| compound | symmetry | system | measured | theory | remark | result |
|---|---|---|---|---|---|---|
| PbZnSSe | P3m1, trigonal | - | - | PBEsol | - | enthalpy of formation -0.46 eV atom⁻¹ |
| CoNiCu | Fmm2 | - | - | optB88-vdW | - | net spin moment 0.70 μB per atom |
| Hf2ZrTiS8 | P-42m, tetragonal | at 2.5 GPa | - | LDA | - | volume per atom 18.5 Å³/atom |
| hexagonal InN | - | +1% biaxial strain in the (0001) plane | - | PET-OMat-S+D3(BJ) (machine-learned potential) | - | E(ε) − E(0) 2.319 meV atom⁻¹; avg. in-plane stress (+ = tension) 2.322 GPa |
| Sr2TiSnO6 | P4/m, tetragonal | - | - | PBE | - | unit-cell parameter a 5.652 Å; lattice parameter c 4.074 Å; calculated density 5.586 g/cc; average nearest-neighbor distance 2.126 Å; minimum first-shell distance around Ti 1.967 Å; maximum first-shell Ti–neighbour separation r_max 2.037 Å |
| RuPd2NiGe2 | P-4m2, tetragonal | - | - | PW91 | - | mean density of states in a window of roughly ±0.2 eV centred on E_F 0.755 states/eV per atom |
| WSeTe | - | free-standing 2D crystal, +2% biaxial strain in its plane | - | r²SCAN+D3(BJ) | doubtful | ionization energy 5.54 eV |
| ZnSiO3 | Cm, monoclinic | - | ZnSiO3 (phase not stated): formation enthalpy = -1260 kJ/mol (298 K) | PBEsol | doubtful: it includes the strain energy of another functional's geometry | enthalpy of formation -1.98 eV atom⁻¹ |